Simulation summary

C$_{8}$H$_{4}$CuN$_{2}$O$_{4}$ (space group Pnma, no. 62) / r2SCAN+rVV10 / V/N: 9.8 Å^3/atom
KNaWBr6 (space group P-31c) / r2SCAN+U+rVV10 / V/N: 32.9 Å^3/atom